DFT results

Crystal	Space group	Case	Functional	Remark	Result	measured
Ru₇Ir₃	P3m1	substitutional Mn impurity at the Ru site (site 6 of 7), x_Mn = 14.3%	PBEsol	-	density of states within about 0.4 eV of the Fermi level 0.887 states/eV per atom	-
GaAl₅As₆	C2/m	-	r²SCAN	doubtful: it includes the strain energy of another functional's geometry	formation energy -0.25 eV/atom	-
arsenic	Cmce	-	LDA	-	density of states within about 0.2 eV of the Fermi level 0.081 states/eV per atom	-
indium oxide bromide	Pmmn	2D sheet, 1 ML	r2SCAN+rVV10	-	mean electron effective mass 0.36 m_e	-
AgAl	R-3m	(11-20) surface, 7.4 Å film	PBE	-	density of states within about 0.2 eV of the Fermi level 0.343 states/eV per atom	-
GST-124(10-11) slab	R-3m	7.3 Å thick film	PET-OMAD-S (machine-learned potential)	-	surface energy 0.28 J/m2	-
Zr2Au	I4/mmm	Cu substituting for Au, 1 in 9	PBE	-	density of states within about 0.4 eV of the Fermi level 0.695 states/eV per atom	-
ordered GaTe₀.₅Se₀.₅	P-3m1	2D sheet, 3 layers thick	PBE+D3(BJ)	-	mean distance to the nearest neighbour 2.518 Å; height between the outermost atoms 21.18 Å; mean spacing of the layers 8.132 Å	-
ordered Sn₀.₂₅Si₀.₂₅Ge₀.₅(11-20) slab	R3m	H-capped slab of thickness 4.2 Å	PBE	-	distance between the film's outermost nuclei other than H 2.171 Å; shortest distance between two atoms other than H 2.411 Å	-
RuIrCo	P3m1	-	MACE-MPA-0 (machine-learned potential)	-	volume 13.3 Å³/atom	-
face-centered cubic iridium(001) slab	-	7.7 Å thick film	PBEsol	-	work function 5.69 eV	work function = 5.67 eV (fcc, single crystal, (001) face)
SrFCl(11-20) slab	P6₃/mmc	6.2 Å thick film	HSE06@PBE	-	calculated band gap 6.17 eV	-